Simulation summary

Crystal  Method  Remark  Dissociation energy at 0 K [eV]
gas-phase dissociation Hf(SiH3)4⁺ (rearranged) → Hf(SiH3)3 + SiH3⁺  ωB97M-V//ωB97X-D3(BJ)  not checked against measurements  3.71
the gas-phase dissociation TiCl4⁻ → TiCl3⁻ + Cl  ωB97M-V//ωB97X-D3(BJ)  not checked against measurements; unsure, as CCSD(T) disagrees  4.54